Relaxed structures from a DFT study of Ru substituting for Co at the coincidence interface of Si-terminated CoSi2(111) with Si-terminated 3C-SiC(111)

They can include metastable forms and reference structures, such as a clean host or a free molecule. Learned potentials proposed many of the starting structures, and made any amorphous part.

A slab (C52Co35RuSi124, net moment 0.1 μB), relaxed in r2SCAN with the first 53 atoms held:
212
Lattice="11.2757 0 0 -5.6379 9.765 0 0 0 33.52" pbc="T T F"
Si 0.004 0 13.895
Si 6.061 1.487 14.012
Si 0.769 2.977 14.017
Si 3.901 3.776 14.012
Si 6.963 4.503 14.012
Si -1.332 5.278 14.03
Si 1.738 5.97 14.03
Si -3.438 7.615 14.017
Si -0.395 8.283 14.03
Si 2.681 8.939 14.017
Si 2.999 0.852 14.07
Si 9.044 2.168 14.07
Si 4.882 6.745 14.07
C 9.593 0.386 14.632
C 1.181 1.268 14.632
C -0.994 3.494 14.591
C 2.13 4.197 14.561
C -3.062 5.826 14.561
C 3.115 7.154 14.591
C 6.151 8.112 14.632
C -2.11 8.883 14.591
C 0.944 9.508 14.561
C 4.352 2.074 14.696
C 7.309 2.729 14.696
C 5.264 4.963 14.696
C 0.004 6.51 14.671
Si 5.642 3.255 16.244
Si 0.004 0 16.348
Si -1.45 3.329 16.417
Si 2.08 3.745 16.365
Si -3.429 6.095 16.365
Si 3.485 6.842 16.417
Si -2.024 9.36 16.417
Si 1.361 9.69 16.365
Si 0.004 6.51 16.596
Co 0.56 2.131 16.913
Co 3.724 2.077 16.869
Co 7.621 2.183 16.869
Co 5.58 5.505 16.869
Co -4.067 8.218 16.913
Co 3.518 9.182 16.913
Co -1.726 5.23 17.536
Co 1.977 5.653 17.536
Co -0.24 8.648 17.536
Si 2.005 0.775 17.835
Si 9.608 1.346 17.835
Si 5.312 7.645 17.835
Si 5.624 1.184 17.851
Si 0.259 4.25 17.872
Si 3.857 4.306 17.851
Si 7.444 4.276 17.851
Si -2.081 7.419 17.872
Si 1.834 7.861 17.872
Ru -3.896 9.261 4.714
Si 2.896 0.643 6.401
Si -3.499 7.667 6.38
Si -5.455 9.736 6.398
Si 6.057 1.514 6.459
Si 9.123 2.253 6.454
Si 0.875 2.982 6.533
Si 3.886 3.728 6.47
Si 6.956 4.515 6.461
Si -1.314 5.262 6.455
Si 1.745 5.985 6.474
Si 2.64 9.024 6.454
Si -0.432 8.269 6.843
Si 4.79 6.759 6.854
C 9.608 0.488 6.986
C 4.291 1.954 7.003
C -3.045 5.819 6.993
C 7.375 2.755 7.064
C -0.869 3.52 7.068
C 2.174 4.258 7.096
C 5.204 4.992 7.064
C 0.012 6.508 7.059
C 3.04 7.256 7.056
C 0.889 9.518 7.056
C 1.294 1.29 7.204
C 6.061 7.988 7.176
C -2.13 8.754 7.174
Si 9.567 0.497 8.937
Si 1.297 1.275 9.037
Si 4.314 1.989 8.954
Si 7.379 2.754 8.968
Si -0.872 3.507 8.973
Si 2.175 4.258 9.002
Si 5.216 5.002 9.02
Si -3.031 5.773 8.95
Si 0 6.501 9.014
Si 3.041 7.264 9.017
Si -2.159 8.763 9.048
Si 0.872 9.523 9.014
Si 6.084 8.01 9.05
C 4.773 0.259 9.622
C 7.821 0.995 9.573
C -0.453 1.762 9.597
C 2.608 2.519 9.623
C 5.634 3.24 9.574
C 8.674 4.012 9.581
C 0.434 4.757 9.596
C 3.478 5.516 9.615
C 6.527 6.251 9.618
C -1.729 7.003 9.612
C 1.304 7.759 9.598
C 4.339 8.513 9.598
C -3.891 9.276 9.623
Si 4.759 0.263 11.529
Si 7.808 0.975 11.5
Si -0.462 1.757 11.486
Si 2.592 2.53 11.519
Si 5.639 3.25 11.494
Si 8.678 3.993 11.506
Si 0.424 4.758 11.508
Si 3.488 5.523 11.53
Si 6.544 6.26 11.521
Si -1.725 7.01 11.514
Si 1.308 7.752 11.514
Si 4.347 8.502 11.494
Si -3.887 9.285 11.508
C 0.001 0.004 12.038
C 3.022 0.796 12.143
C 6.066 1.501 12.109
C 9.081 2.22 12.13
C 0.831 3.007 12.103
C 3.917 3.774 12.117
C 6.951 4.489 12.111
C -1.303 5.261 12.123
C 1.734 6.002 12.121
C 4.822 6.761 12.134
C -3.442 7.543 12.112
C -0.422 8.263 12.119
C 2.621 8.981 12.105
Si 0.166 2.138 19.314
Si 3.756 2.139 19.302
Si 7.551 2.184 19.314
Si 5.615 5.449 19.304
Si -3.862 8.557 19.308
Si 3.709 8.831 19.316
Si 1.872 5.363 19.683
Si -1.928 5.473 19.684
Si 0.063 8.71 19.685
Co 1.946 0.961 20.082
Co 5.674 1.138 20.14
Co 9.483 1.197 20.09
Co -0.045 4.298 20.141
Co 3.784 4.281 20.121
Co 7.455 4.361 20.135
Co 1.94 7.58 20.144
Co 5.507 7.607 20.084
Co -1.892 7.663 20.149
Si 0.007 0.001 20.936
Si 7.595 0.065 20.938
Si 1.899 3.161 20.935
Si 3.808 0.044 21.02
Si 5.64 3.26 20.974
Si 9.335 3.28 20.997
Si 0.002 6.513 20.998
Si 3.772 6.451 20.994
Si 7.432 6.55 20.95
Si 1.892 1.06 22.426
Si 5.61 7.605 22.427
Si 5.643 1.092 22.495
Si 9.438 1.099 22.452
Si 0.002 4.331 22.475
Si 3.767 4.33 22.469
Si 7.51 4.358 22.487
Si -1.876 7.607 22.474
Si 1.901 7.596 22.477
Co 7.546 0.004 23.209
Co 1.881 3.232 23.21
Co -3.769 6.55 23.243
Co 0.005 6.514 23.244
Co -1.879 3.27 23.25
Co 5.641 3.26 23.251
Co 3.764 6.497 23.253
Co -5.61 9.756 23.254
Co -1.884 9.758 23.302
Si -0.006 2.18 24.032
Si 3.769 2.181 24.041
Si 7.53 2.17 24.025
Si -1.876 5.434 24.041
Si 1.88 5.413 24.027
Si 5.639 5.423 24.04
Si -3.754 8.689 24.043
Si 0.034 8.684 24.044
Si 3.762 8.676 24.03
Si -1.854 3.274 25.546
Si 1.888 3.277 25.519
Si -3.751 6.543 25.54
Si 0.033 6.503 25.532
Si 3.745 6.502 25.536
Si -5.607 9.759 25.543
Si 1.898 9.756 25.526
Si 5.634 3.272 25.556
Si -1.881 9.755 25.579
Co 0.006 2.134 26.329
Co 3.777 2.143 26.336
Co 7.526 2.174 26.302
Co 1.89 5.42 26.306
Co 5.691 5.447 26.336
Co -1.912 5.455 26.34
Co -0.001 8.711 26.343
Co 3.804 8.714 26.329
Si 5.698 1.115 26.976
Si 9.36 1.119 26.968
Si 1.892 1.249 26.99
Si -0.004 4.339 26.98
Si 3.78 4.342 26.98
Si 7.531 4.289 26.972
Si -1.714 7.526 27.006
Si 5.504 7.519 26.994
Si 1.9 7.606 26.982

A slab (C52Co35RuSi124, net moment 0.7 μB), relaxed in r2SCAN with the first 53 atoms held:
212
Lattice="11.2757 0 0 -5.6379 9.765 0 0 0 33.52" pbc="T T F"
Si 0.004 0 13.895
Si 6.061 1.487 14.012
Si 0.769 2.977 14.017
Si 3.901 3.776 14.012
Si 6.963 4.503 14.012
Si -1.332 5.278 14.03
Si 1.738 5.97 14.03
Si -3.438 7.615 14.017
Si -0.395 8.283 14.03
Si 2.681 8.939 14.017
Si 2.999 0.852 14.07
Si 9.044 2.168 14.07
Si 4.882 6.745 14.07
C 9.593 0.386 14.632
C 1.181 1.268 14.632
C -0.994 3.494 14.591
C 2.13 4.197 14.561
C -3.062 5.826 14.561
C 3.115 7.154 14.591
C 6.151 8.112 14.632
C -2.11 8.883 14.591
C 0.944 9.508 14.561
C 4.352 2.074 14.696
C 7.309 2.729 14.696
C 5.264 4.963 14.696
C 0.004 6.51 14.671
Si 5.642 3.255 16.244
Si 0.004 0 16.348
Si -1.45 3.329 16.417
Si 2.08 3.745 16.365
Si -3.429 6.095 16.365
Si 3.485 6.842 16.417
Si -2.024 9.36 16.417
Si 1.361 9.69 16.365
Si 0.004 6.51 16.596
Co 0.56 2.131 16.913
Co 3.724 2.077 16.869
Co 7.621 2.183 16.869
Co 5.58 5.505 16.869
Co -4.067 8.218 16.913
Co 3.518 9.182 16.913
Co -1.726 5.23 17.536
Co 1.977 5.653 17.536
Co -0.24 8.648 17.536
Si 2.005 0.775 17.835
Si 9.608 1.346 17.835
Si 5.312 7.645 17.835
Si 5.624 1.184 17.851
Si 0.259 4.25 17.872
Si 3.857 4.306 17.851
Si 7.444 4.276 17.851
Si -2.081 7.419 17.872
Si 1.834 7.861 17.872
Ru 0.867 9.52 5.011
Si 3.049 0.749 6.478
Si 9.101 2.245 6.481
Si 0.877 3.011 6.486
Si 3.914 3.764 6.5
Si 6.937 4.507 6.502
Si -1.304 5.259 6.485
Si 1.735 6.018 6.474
Si 4.776 6.766 6.493
Si -3.457 7.503 6.492
Si -0.387 8.303 6.542
Si 2.542 9.03 6.544
Si 5.636 9.759 6.49
Si 6.087 1.445 6.552
C 9.53 0.488 7.074
C 1.305 1.251 7.072
C 4.349 2.002 7.08
C 7.367 2.744 7.083
C -0.865 3.502 7.071
C 2.176 4.266 7.086
C 5.209 5.016 7.101
C -3.03 5.751 7.098
C -0.001 6.52 7.067
C 3.034 7.272 7.07
C 6.085 8.011 7.085
C -2.15 8.759 7.072
C 0.866 9.513 7.28
Si 9.535 0.492 8.992
Si 1.302 1.258 8.978
Si 4.337 2.004 9.002
Si 7.375 2.745 9.004
Si -0.866 3.505 8.977
Si 2.172 4.267 8.991
Si 5.213 5.013 9.003
Si -3.025 5.754 9
Si 0.003 6.513 8.989
Si 3.036 7.262 8.99
Si 6.085 8.011 8.988
Si -2.159 8.764 8.991
Si 0.863 9.51 9.097
C 4.755 0.255 9.646
C 7.811 0.997 9.641
C -0.443 1.753 9.582
C 2.599 2.515 9.602
C 5.641 3.255 9.609
C 8.681 3.996 9.612
C 0.432 4.761 9.595
C 3.477 5.518 9.613
C 6.522 6.26 9.613
C -1.726 7.013 9.604
C 1.306 7.746 9.633
C 4.344 8.501 9.591
C -3.889 9.274 9.586
Si 4.747 0.258 11.54
Si 7.808 0.977 11.53
Si -0.452 1.753 11.481
Si 2.584 2.527 11.508
Si 5.642 3.255 11.506
Si 8.683 3.987 11.521
Si 0.424 4.76 11.501
Si 3.486 5.523 11.521
Si 6.539 6.268 11.513
Si -1.722 7.02 11.506
Si 1.31 7.741 11.521
Si 4.351 8.492 11.486
Si -3.887 9.285 11.483
C 0.004 0 12.035
C 3.013 0.796 12.148
C 6.058 1.501 12.125
C 9.09 2.217 12.148
C 0.829 3.007 12.105
C 3.912 3.772 12.118
C 6.954 4.494 12.119
C -1.302 5.266 12.125
C 1.735 5.995 12.133
C 4.821 6.757 12.142
C -3.443 7.548 12.109
C -0.422 8.263 12.133
C 2.625 8.976 12.115
Si 0.166 2.139 19.313
Si 3.755 2.14 19.301
Si 7.55 2.184 19.314
Si 5.615 5.45 19.303
Si -3.862 8.557 19.307
Si 3.708 8.831 19.315
Si 1.871 5.365 19.682
Si -1.928 5.473 19.683
Si 0.061 8.71 19.684
Co 1.946 0.96 20.084
Co 5.673 1.138 20.14
Co 9.483 1.197 20.091
Co -0.044 4.298 20.142
Co 3.783 4.282 20.121
Co 7.456 4.361 20.135
Co 1.938 7.581 20.145
Co 5.506 7.607 20.085
Co -1.894 7.662 20.151
Si 0.007 0.001 20.935
Si 7.594 0.065 20.937
Si 1.899 3.161 20.934
Si 3.807 0.044 21.019
Si 5.639 3.26 20.971
Si 9.335 3.28 20.996
Si 0.002 6.513 20.998
Si 3.771 6.452 20.993
Si 7.431 6.549 20.95
Si 1.892 1.061 22.427
Si 5.609 7.605 22.428
Si 5.643 1.091 22.495
Si 9.437 1.098 22.452
Si 0.002 4.331 22.475
Si 3.766 4.33 22.469
Si 7.51 4.358 22.487
Si -1.877 7.606 22.474
Si 1.9 7.596 22.477
Co 7.545 0.004 23.209
Co 1.88 3.233 23.21
Co -1.879 3.27 23.25
Co 5.641 3.26 23.249
Co -3.769 6.55 23.244
Co 0.004 6.514 23.244
Co 3.763 6.497 23.252
Co -5.611 9.756 23.253
Co -1.885 9.757 23.301
Si -0.006 2.18 24.03
Si 3.768 2.181 24.04
Si 7.529 2.171 24.023
Si -1.876 5.434 24.041
Si 1.879 5.413 24.027
Si 5.638 5.423 24.038
Si -3.755 8.689 24.043
Si 0.034 8.683 24.044
Si 3.761 8.677 24.029
Si -1.854 3.273 25.545
Si 1.888 3.277 25.519
Si -3.75 6.543 25.54
Si 0.032 6.503 25.532
Si 3.745 6.502 25.536
Si -5.607 9.758 25.543
Si 1.897 9.756 25.526
Si 5.633 3.272 25.554
Si -1.882 9.755 25.579
Co 0.006 2.133 26.328
Co 3.776 2.143 26.334
Co 7.526 2.175 26.301
Co 1.889 5.421 26.306
Co 5.69 5.447 26.335
Co -1.913 5.454 26.34
Co -0.002 8.711 26.343
Co 3.804 8.714 26.328
Si 5.697 1.115 26.974
Si 9.36 1.119 26.966
Si 1.893 1.248 26.988
Si -0.004 4.339 26.979
Si 3.78 4.343 26.979
Si 7.531 4.289 26.971
Si -1.716 7.525 27.006
Si 5.504 7.519 26.992
Si 1.899 7.606 26.981

A slab (C52Co35RuSi124, net moment 12.7 μB), relaxed in r2SCAN with the first 53 atoms held:
212
Lattice="11.2757 0 0 -5.6379 9.765 0 0 0 33.52" pbc="T T F"
Si 0.004 0 13.895
Si 6.061 1.487 14.012
Si 0.769 2.977 14.017
Si 3.901 3.776 14.012
Si 6.963 4.503 14.012
Si -1.332 5.278 14.03
Si 1.738 5.97 14.03
Si -3.438 7.615 14.017
Si -0.395 8.283 14.03
Si 2.681 8.939 14.017
Si 2.999 0.852 14.07
Si 9.044 2.168 14.07
Si 4.882 6.745 14.07
C 9.593 0.386 14.632
C 1.181 1.268 14.632
C -0.994 3.494 14.591
C 2.13 4.197 14.561
C -3.062 5.826 14.561
C 3.115 7.154 14.591
C 6.151 8.112 14.632
C -2.11 8.883 14.591
C 0.944 9.508 14.561
C 4.352 2.074 14.696
C 7.309 2.729 14.696
C 5.264 4.963 14.696
C 0.004 6.51 14.671
Si 5.642 3.255 16.244
Si 0.004 0 16.348
Si -1.45 3.329 16.417
Si 2.08 3.745 16.365
Si -3.429 6.095 16.365
Si 3.485 6.842 16.417
Si -2.024 9.36 16.417
Si 1.361 9.69 16.365
Si 0.004 6.51 16.596
Co 0.56 2.131 16.913
Co 3.724 2.077 16.869
Co 7.621 2.183 16.869
Co 5.58 5.505 16.869
Co -4.067 8.218 16.913
Co 3.518 9.182 16.913
Co -1.726 5.23 17.536
Co 1.977 5.653 17.536
Co -0.24 8.648 17.536
Si 2.005 0.775 17.835
Si 9.608 1.346 17.835
Si 5.312 7.645 17.835
Si 5.624 1.184 17.851
Si 0.259 4.25 17.872
Si 3.857 4.306 17.851
Si 7.444 4.276 17.851
Si -2.081 7.419 17.872
Si 1.834 7.861 17.872
Si 0.004 0 6.501
Si 3.04 0.754 6.501
Si 6.074 1.503 6.509
Si 9.109 2.253 6.501
Si 0.873 3.01 6.5
Si 3.908 3.757 6.509
Si 6.944 4.505 6.509
Si -1.298 5.259 6.496
Si 1.738 6.008 6.496
Si 4.776 6.759 6.501
Si -3.462 7.508 6.5
Si -0.429 8.263 6.496
Si 2.601 9.013 6.5
C 9.542 0.498 7.093
C 1.304 1.256 7.093
C 4.339 2.004 7.105
C 7.377 2.752 7.105
C -0.865 3.507 7.09
C 2.173 4.26 7.102
C 5.21 5.009 7.105
C -3.029 5.756 7.102
C 0.004 6.51 7.09
C 3.039 7.26 7.09
C 6.079 8.011 7.093
C -2.162 8.764 7.091
C 0.868 9.514 7.102
Si 9.54 0.494 8.996
Si 1.302 1.26 8.996
Si 4.336 2.006 9.009
Si 7.377 2.749 9.009
Si -0.866 3.507 8.994
Si 2.172 4.265 9.006
Si 5.213 5.011 9.009
Si -3.024 5.756 9.006
Si 0.004 6.51 8.994
Si 3.039 7.259 8.994
Si 6.083 8.012 8.996
Si -2.162 8.765 8.994
Si 0.864 9.51 9.006
C 4.766 0.251 9.622
C 7.804 0.991 9.616
C -0.442 1.755 9.595
C 2.599 2.515 9.616
C 5.642 3.255 9.615
C 8.681 3.999 9.622
C 0.433 4.761 9.609
C 3.478 5.516 9.622
C 6.522 6.26 9.616
C -1.726 7.013 9.609
C 1.304 7.757 9.608
C 4.344 8.502 9.596
C -3.891 9.274 9.595
Si 4.756 0.255 11.525
Si 7.802 0.972 11.515
Si -0.453 1.754 11.487
Si 2.584 2.527 11.515
Si 5.642 3.255 11.508
Si 8.683 3.988 11.525
Si 0.425 4.761 11.508
Si 3.486 5.523 11.525
Si 6.54 6.268 11.515
Si -1.722 7.02 11.508
Si 1.308 7.75 11.507
Si 4.352 8.493 11.487
Si -3.887 9.284 11.487
C 0.004 0 12.039
C 3.018 0.794 12.144
C 6.059 1.5 12.122
C 9.085 2.214 12.144
C 0.829 3.008 12.112
C 3.913 3.772 12.122
C 6.954 4.494 12.122
C -1.302 5.266 12.13
C 1.734 6.001 12.13
C 4.822 6.758 12.145
C -3.442 7.547 12.112
C -0.421 8.263 12.13
C 2.625 8.976 12.112
Si 0.173 2.139 19.315
Si 3.759 2.14 19.305
Si 7.556 2.179 19.305
Si 5.619 5.449 19.301
Si -3.862 8.56 19.31
Si 3.71 8.842 19.311
Si 1.879 5.367 19.685
Si -1.913 5.473 19.684
Si 0.069 8.718 19.684
Co 1.952 0.955 20.094
Co 5.679 1.146 20.138
Co 9.492 1.206 20.089
Co 3.792 4.284 20.129
Co 7.467 4.346 20.117
Co 1.945 7.585 20.146
Co 5.498 7.613 20.079
Co -1.883 7.67 20.143
Co -0.032 4.299 20.155
Si 7.604 0.076 20.929
Si 1.908 3.157 20.935
Si 7.428 6.548 20.901
Si 0.01 0.001 20.951
Si 3.818 0.046 21.033
Si 5.646 3.264 20.986
Si 9.348 3.281 21.008
Si 0.011 6.52 21.006
Si 3.773 6.453 21.003
Si 5.619 7.606 22.431
Si 1.9 1.051 22.462
Si 5.646 1.109 22.492
Si 9.452 1.114 22.45
Si 0.011 4.341 22.487
Si 3.77 4.338 22.477
Si 7.514 4.332 22.459
Si -1.875 7.613 22.479
Si 1.905 7.617 22.48
Co 7.511 6.515 23.149
Co 7.555 0.033 23.188
Co 1.885 3.235 23.204
Co -1.87 3.28 23.277
Co 5.642 3.272 23.277
Co 0.016 6.531 23.258
Co 3.76 6.514 23.267
Co -5.608 9.748 23.28
Co -1.864 9.756 23.315
Si 0.015 2.174 24.044
Si 1.881 5.405 24.043
Si 5.625 5.442 24.039
Si -1.853 5.45 24.038
Si 3.755 2.175 24.052
Si 7.532 2.197 24.052
Si -3.741 8.656 24.1
Si 0.046 8.699 24.07
Si 3.763 8.69 24.059
Si 7.527 6.389 25.345
Si 7.54 0.071 25.465
Si 1.892 3.253 25.511
Si -1.86 3.312 25.581
Si 5.646 3.31 25.591
Si 0.029 6.536 25.552
Si 3.757 6.533 25.559
Si -1.847 9.754 25.619
Si 5.643 9.752 25.603
Co 0.026 2.189 26.32
Co 3.76 2.196 26.327
Co 1.891 5.397 26.325
Co 7.528 2.185 26.351
Co -1.931 5.542 26.385
Co 5.713 5.533 26.382
Co 0.121 8.747 26.375
Co 3.682 8.742 26.362
Ru -3.741 8.393 26.557
Si 1.891 1.056 27.013
Si 5.634 1.14 27.005
Si 9.425 1.141 26.996
Si 7.533 4.301 27.023
Si -0.035 4.386 26.998
Si 3.81 4.386 26.999
Si 1.897 7.529 27.012
Si -1.555 7.638 27.204
Si 5.352 7.634 27.198

A slab (C52Co35RuSi124, net moment 10.7 μB), relaxed in r2SCAN with the first 53 atoms held:
212
Lattice="11.2757 0 0 -5.6379 9.765 0 0 0 33.52" pbc="T T F"
Si 0.004 0 13.895
Si 6.061 1.487 14.012
Si 0.769 2.977 14.017
Si 3.901 3.776 14.012
Si 6.963 4.503 14.012
Si -1.332 5.278 14.03
Si 1.738 5.97 14.03
Si -3.438 7.615 14.017
Si -0.395 8.283 14.03
Si 2.681 8.939 14.017
Si 2.999 0.852 14.07
Si 9.044 2.168 14.07
Si 4.882 6.745 14.07
C 9.593 0.386 14.632
C 1.181 1.268 14.632
C -0.994 3.494 14.591
C 2.13 4.197 14.561
C -3.062 5.826 14.561
C 3.115 7.154 14.591
C 6.151 8.112 14.632
C -2.11 8.883 14.591
C 0.944 9.508 14.561
C 4.352 2.074 14.696
C 7.309 2.729 14.696
C 5.264 4.963 14.696
C 0.004 6.51 14.671
Si 5.642 3.255 16.244
Si 0.004 0 16.348
Si -1.45 3.329 16.417
Si 2.08 3.745 16.365
Si -3.429 6.095 16.365
Si 3.485 6.842 16.417
Si -2.024 9.36 16.417
Si 1.361 9.69 16.365
Si 0.004 6.51 16.596
Co 0.56 2.131 16.913
Co 3.724 2.077 16.869
Co 7.621 2.183 16.869
Co 5.58 5.505 16.869
Co -4.067 8.218 16.913
Co 3.518 9.182 16.913
Co -1.726 5.23 17.536
Co 1.977 5.653 17.536
Co -0.24 8.648 17.536
Si 2.005 0.775 17.835
Si 9.608 1.346 17.835
Si 5.312 7.645 17.835
Si 5.624 1.184 17.851
Si 0.259 4.25 17.872
Si 3.857 4.306 17.851
Si 7.444 4.276 17.851
Si -2.081 7.419 17.872
Si 1.834 7.861 17.872
Ru 0.867 9.521 5.007
Si 3.047 0.75 6.478
Si 9.102 2.248 6.478
Si 0.872 3.009 6.485
Si 3.91 3.761 6.496
Si 6.938 4.505 6.498
Si -1.303 5.26 6.482
Si 1.737 6.016 6.472
Si 4.778 6.763 6.49
Si -3.46 7.504 6.489
Si -0.386 8.305 6.539
Si 2.542 9.031 6.541
Si -5.633 9.762 6.487
Si 6.087 1.443 6.551
C 9.533 0.49 7.07
C 1.307 1.254 7.078
C 4.349 2.001 7.082
C 7.366 2.743 7.083
C -0.869 3.505 7.076
C 2.172 4.264 7.087
C 5.207 5.013 7.1
C -3.032 5.752 7.096
C 0 6.521 7.066
C 3.035 7.273 7.068
C 6.083 8.012 7.088
C -2.151 8.76 7.069
C 0.867 9.513 7.281
Si 9.537 0.492 8.989
Si 1.303 1.259 8.982
Si 4.338 2.004 9.003
Si 7.374 2.745 9.004
Si -0.868 3.506 8.98
Si 2.171 4.267 8.992
Si 5.212 5.013 9.002
Si -3.026 5.754 8.999
Si 0.003 6.513 8.988
Si 3.037 7.263 8.988
Si 6.084 8.011 8.989
Si -2.159 8.764 8.989
Si 0.864 9.51 9.096
C 4.755 0.254 9.646
C 7.812 0.998 9.64
C -0.442 1.753 9.583
C 2.6 2.515 9.604
C 5.641 3.255 9.609
C 8.68 3.996 9.612
C 0.431 4.761 9.596
C 3.476 5.518 9.612
C 6.521 6.26 9.612
C -1.726 7.013 9.603
C 1.306 7.746 9.632
C 4.344 8.502 9.59
C -3.889 9.273 9.586
Si 4.747 0.258 11.539
Si 7.808 0.977 11.529
Si -0.453 1.753 11.481
Si 2.584 2.527 11.509
Si 5.642 3.255 11.505
Si 8.683 3.987 11.521
Si 0.424 4.761 11.501
Si 3.486 5.523 11.521
Si 6.539 6.268 11.512
Si -1.722 7.02 11.505
Si 1.31 7.741 11.521
Si 4.351 8.493 11.485
Si -3.887 9.284 11.483
C 0.004 0 12.035
C 3.013 0.796 12.148
C 6.058 1.501 12.125
C 9.09 2.218 12.148
C 0.829 3.008 12.105
C 3.913 3.772 12.118
C 6.954 4.494 12.119
C -1.303 5.266 12.125
C 1.735 5.995 12.133
C 4.821 6.757 12.141
C -3.443 7.547 12.109
C -0.422 8.263 12.132
C 2.625 8.976 12.115
Si 0.166 2.139 19.313
Si 3.755 2.14 19.301
Si 7.551 2.184 19.314
Si 5.615 5.45 19.303
Si -3.862 8.557 19.307
Si 3.708 8.831 19.315
Si 1.871 5.365 19.682
Si -1.928 5.473 19.683
Si 0.061 8.71 19.684
Co 1.946 0.96 20.084
Co 5.674 1.138 20.14
Co 9.483 1.197 20.091
Co -0.044 4.298 20.142
Co 3.783 4.283 20.121
Co 7.456 4.361 20.135
Co 1.938 7.582 20.145
Co 5.506 7.608 20.085
Co -1.893 7.662 20.15
Si 0.007 0.001 20.935
Si 7.594 0.066 20.937
Si 1.899 3.161 20.934
Si 7.431 6.55 20.95
Si 3.808 0.044 21.019
Si 5.639 3.26 20.971
Si 9.335 3.28 20.996
Si 0.002 6.513 20.998
Si 3.771 6.452 20.993
Si 1.892 1.061 22.427
Si 5.609 7.606 22.428
Si 5.643 1.092 22.495
Si 9.437 1.099 22.452
Si 0.002 4.332 22.475
Si 3.766 4.331 22.469
Si 7.51 4.359 22.487
Si -1.877 7.607 22.474
Si 1.9 7.597 22.477
Co 7.545 0.004 23.209
Co 1.88 3.233 23.21
Co -1.879 3.27 23.25
Co 5.641 3.26 23.248
Co 0.004 6.514 23.244
Co -3.769 6.55 23.243
Co 3.763 6.498 23.252
Co -5.611 9.756 23.253
Co -1.885 9.758 23.301
Si -0.006 2.18 24.03
Si 3.768 2.181 24.039
Si 7.53 2.171 24.023
Si -1.876 5.434 24.041
Si 1.879 5.413 24.027
Si 5.638 5.423 24.038
Si -3.755 8.689 24.043
Si 0.034 8.684 24.044
Si 3.761 8.677 24.029
Si -1.854 3.274 25.545
Si 1.888 3.278 25.518
Si -3.75 6.543 25.54
Si 0.032 6.504 25.532
Si 3.745 6.502 25.536
Si -5.607 9.759 25.543
Si 1.897 9.756 25.526
Si 5.633 3.273 25.554
Si -1.882 9.755 25.579
Co 0.007 2.133 26.328
Co 3.777 2.143 26.334
Co 7.526 2.175 26.3
Co 1.889 5.421 26.306
Co 5.691 5.447 26.334
Co -1.913 5.455 26.34
Co -0.002 8.711 26.343
Co 3.804 8.714 26.328
Si 5.698 1.116 26.974
Si 9.36 1.119 26.966
Si 1.893 1.249 26.988
Si -0.004 4.339 26.979
Si 3.78 4.343 26.978
Si 7.531 4.29 26.971
Si -1.715 7.525 27.006
Si 5.503 7.519 26.993
Si 1.899 7.606 26.981
